{"formula": "nickel palladium silicide (NiPdSi2)", "sg": "No. 11", "case": "single mercury impurity atom", "xc": "PBEsol", "Si-site substitutional solution enthalpy of Hg [eV]": 1.29, "E_sol(Hg_Si) at the solubility limit [eV]": 1.29, "relaxation volume of Hg on the Si site [Å3]": 7.4}